Computed values

Q: What does r²SCAN molecular dynamics give for the recoil ejection of TiO from the surface of initially bare TiN(100), then modified (N replaced by 2 O: 5.6 per nm²) (kick along the outward normal to the group TiO as a whole with ligands that it shared with its neighbours, which has 1 Ti-N, 3 Ti-O and 1 O-Ti bonds to the surface and whose Ti is outermost, 0.71 nm² cell at 0 K, one trajectory after a recoil of 13.4 eV)?
A: The net potential-energy increase ΔEp after 8.54 fs is 2.01 eV, the net potential-energy increase ΔEp after 18.08 fs is 3.85 eV, the net potential-energy increase ΔEp after 28.88 fs is 5.47 eV, the net potential-energy increase ΔEp after 39.78 fs is 6.86 eV, the net potential-energy increase ΔEp after 53.32 fs is 7.12 eV and the net potential-energy increase ΔEp after 69.94 fs is 7.89 eV.

Q: What does DFT-HSE06 give for Ca on Sn's site in rutile SnO2 (space group P42/mnm) (net spin 2 μB at charge 0 and 1 μB at charge -1) (remark: from an extrapolated curve; such values missed their lab check)?
A: The E(q = 0, Req of q = -1) − E(q = 0, Req of q = 0) is 1.02 eV and the Huang–Rhys factor for lattice relaxation after the charge-state change -1 → 0, evaluated in charge state 0 is 31.

Q: What does LDA on r²SCAN+rVV10 geometries give for a free-standing (100) film of 6 cation layers cut from polar orthorhombic (Pca21) Hf0.5Zr0.5O2 (polar axis c, Hf and Zr in alternate planes, 1×2 cell, bare, doped with 1 Ta for Hf and 1 N for O per 51 Å² cell, dopants in the second cation layer at the face with the lower vacuum level before doping) (remark: the same calculation in r2SCAN+rVV10 missed its lab check; the doped film is only metastable; the doped film is only metastable with the dopants in the middle)?
A: The segregation energy from the film center, negative if favorable is -0.129 eV per Ta.

Q: What does DFT-r2SCAN give for a Zn atom (neighbours O at 1.97, 2.02 and 2.12 Å; H at 1.61 Å; nearest metal Ga at 2.86 Å; 1.61 Å from the defect) at an O vacancy holding two H (charge 0; as two H on metals; the missing O was bonded to 1 Ga and 3 Zn; nearest metals Zn at 1.7 Å, Zn at 2.0 Å, Ga at 2.3 Å, Zn at 2.9 Å and Ga at 3.2 Å) in amorphous multicomponent oxide with In, Ga and Zn cations in a mole ratio of 1:3:2 (remark: not checked against measurements; a learned potential made the glass; with the core hole its sign may differ)?
A: The initial-state contribution to the Zn 1s binding energy shift from the average over Zn atoms in the defect-free film is 1.09 eV and the change in the atom's initial-state Zn 1s binding energy on introducing the defect is 0.43 eV.

Q: What does r²SCAN+rVV10 give for the band of the bend of OH bonded to Si (mixed with the antisymmetric Si-O stretch of O bonded to two Si; the lower in wavenumber of 2 such; one mode per cell) at the reacting site before the step O-H* + O-SiMe2(NMe2)* → (O)2SiMe2* + HNMe2 (earlier: SiMe2(NMe2)2 binds at O-H and loses NMe2 as HNMe2) on amorphous SiO2 with 4.1 OH per nm² (1.5 nm² cell) (remark: such values missed their lab check in r2SCAN+rVV10; one small patch, and a learned potential made the glass)?
A: The harmonic wavenumber is 1108 cm^-1.

Q: What does DD-PBE0 give for the fluorine-on-oxygen substitutional defect in InGaZnO4 (amorphous, 3 K/ps cooling) (at an O site originally bonded to Ga at 1.90 Å, Zn at 1.92 Å, Zn at 2.01 Å, In at 2.30 Å, Fermi level at the conduction band minimum, against ½F2 and ½O2) (remark: a learned potential made the glass; not checked against measurements; one site in one model; includes a lasting rearrangement of the glass)?
A: The E_form, charge state +1 is -0.07 eV.

Q: What does TASK on r²SCAN+rVV10 geometries give for a metal–insulator–metal stack (P42/nmc HfO2 (100) film, TaN (111) electrodes with Ta termination, short-circuited) (8 cation planes thick, clamped to the polar phase's lattice, pseudocubic indices, fourfold axis in the plane along the polar phase's long axis, rock-salt TaN strained to fit the film, abrupt single-domain model) (remark: the same calculation in HSE06 missed its lab check; an electrode reconstructed)?
A: The electron barrier height averaged over both interfaces is 1.21 eV and the (Φp,top + Φp,bottom)/2 is 4.85 eV.

Q: What does a mean-field microkinetic model on optB88-vdW//rev-vdW-DF2 (worse than guessing on published processes) give for Mo5Si3 thermal ALD with alternating MoBr4 and Si2H6 pulses, MoBr4 first, on Si-terminated Mo5Si3(110) (doses: 10 Pa for 2 s then 100 Pa for 10 s, with 5 s purges) (remark: this model missed its lab check; growth from the precursor alone may be false; some by-products' volatility is assumed; no growth of Mo5Si3; that may be false, as this functional puts deposition too far uphill)?
A: The net GPC (Mo, 100 °C) is 0.00 atoms/nm², the net GPC (Si, 100 °C) is 0.00 atoms/nm², the net GPC (Mo, 200 °C) is 0.00 atoms/nm², the net GPC (Si, 200 °C) is 0.00 atoms/nm², the net GPC (Mo, 300 °C) is 0.00 atoms/nm² and the net GPC (Si, 300 °C) is 0.00 atoms/nm².

Q: What does RPBE on r²SCAN geometries give for a Be substitutional on Sc in cubic ScAl (space group Pm-3m, #221) (rich limits set by the pure elements or spontaneous vacancies, ignoring other compounds) (remark: not checked against measurements; may not be converged with the cell's size)?
A: The Be impurity formation energy in the Sc-rich limit, referenced to bulk Be is 1.52 eV and the Be impurity formation energy in the Al-rich limit, referenced to bulk Be is 0.66 eV.

Task: estimate the ωB97M-V/C-PCM//B3LYP-D4 result for the aqueous cleavage of the Si-O bond of Si(OH)-O at a corner of the cube Si8O12, whose other corners bear H (a cluster model of SiO2) by HF2⁻ (3 further explicit waters, etchant at 1 mol/L, associative path) (remark: this method missed its lab check).
Answer: ΔG(separated reactants → reactant complex) at 25 °C 16.5 kJ mol⁻¹, Gibbs free energy of the first transition state (Si-F bond formation) relative to the separated reactants at 25 °C 54.3 kJ mol⁻¹, G(adduct intermediate) − G(separated reactants) at 25 °C 40.4 kJ mol⁻¹, Gibbs energy of the Si–O cleavage/H-transfer transition state TS2 at 25 °C relative to the reactants at infinite separation 54.9 kJ mol⁻¹ and free energy of the product complex with respect to the isolated reactants at 25 °C 15.7 kJ mol⁻¹

Q: What does r²SCAN on HSE06 geometries give for a Ti substitutional on Hf adjacent to interstitial N in monoclinic HfO2 (charge 0, spin 1/2, about C1 symmetry, nucleus: O with 1 Ti at 2.04 Å and 2 Hf at 2.04 Å, 2.61 Å from the atom with the most spin) (remark: this charge is never the stable one; the sign means little, as η is near 1)?
A: The ¹⁷O quadrupolar coupling constant CQ is -1.24 MHz.

Q: What does rev-vdW-DF2 on r²SCAN+rVV10 geometries give for the reaction Si-CH3 + CH3OH → Si-OCH3 + CH4 of one molecule with one Si-CH3 bond in methylated silica glass (SiCOH) with three Si atoms per methyl group (simulation cell Si30C10O55H30) (at one 1.84 Å bond picked for a low transition state, with the attacked Si bonded to 3 O and 1 C, and the leaving C to 3 H and 1 Si at angles of 110°, 111° and 112° to the bond) (remark: the same calculation in r2SCAN+rVV10 missed its lab check on reaction energies; the glass is a bond-switching model)?
A: The ΔEr (free gas + empty glass → reacted glass + free gaseous byproduct, < 0 if favorable) is -1.24 eV.